At the r²SCAN+rVV10 level, the (100) surface plane of CaRuSn (P4/nmm, #129) (11.3 Å film) (remark: doubtful: it includes the strain energy of another functional's geometry) shows a surface energy of 1.38 J/m2.
At the PET-OMat-S (machine-learned potential) level, a neutral molybdenum vacancy defect (Vac(Mo)) in TiMoAl4 (I-4m2, #119) (48-atom cell, from the pure elements) shows a defect formation energy of 0.38 eV.
According to PBEsol, a tantalum-for-magnesium substitution (Ta(Mg)) in dimagnesium silicate (Mg2SiO4) (Fd-3m, #227) (1 in 8) has a net spin moment of the cell of 1 μB.
At the r2SCAN level, the (10-10) surface of NbAuSe2 (P63/mmc) (8.9 Å film) shows a mean distance to the nearest neighbour of 2.493 Å, a distance between the film's outermost nuclei of 7.084 Å and a shortest distance between two atoms of 2.448 Å.
According to PBEsol, MgRhCu2 (P4/mmm, #123) has a density of states within about 0.4 eV of the Fermi level of 0.522 states/eV per atom.
According to r2SCAN, a neutral molybdenum vacancy defect (Vac(Mo)) (site 4 of 4) in Nb3Mo13 (Pm-3m, #221) (32-atom cell) has a mean outward shift of the defect site's first shell of neighbours of -0.034 Å and a largest shift of a host atom of 0.085 Å.
According to HSE06, a boron-for-carbon substitution (B(C)) (site 1 of 3) in Zr6C5O (C2/m, #12) (1 in 20) has a density of states within about 0.4 eV of the Fermi level of 0.168 states/eV per atom.
At the PBEsol level, a cadmium-for-indium substitution (Cd(In)) in InGa3N2Sb2 (C2, #5) (1 in 4) shows a density of states within about 0.4 eV of the Fermi level of 0.210 states/eV per atom.
At the PBEsol level, the (11-20) surface of Cr2GaC (R3m) (7.1 Å film) shows a net moment of 0.44 μB/atom.
At the LDA level, a selenium-for-phosphorus substitution (Se(P)) (site 1 of 8) in Ga3Al3B2P8 (R3m, #160) (1 in 24) (remark: doubtful: the k-mesh, or the interpolation on it, may be too coarse) shows a net spin moment of the cell of 0.244 μB and a largest spin moment on one atom of 0.013 μB.
According to PBEsol, a molybdenum-for-hafnium substitution (Mo(Hf)) (site 1 of 3) in Hf3Ti3VN7 (R3m, #160) (11.1% Mo) (remark: doubtful: the cells may differ in a second way, such as a distortion that only some of them made, so their differences needn't come from the stated change) has a density of states within about 0.4 eV of the Fermi level of 0.416 states/eV per atom.
At the revPBE0 level, CaMg2Hg3O6 (C2/m, #12) shows a calculated band gap of 4.30 eV.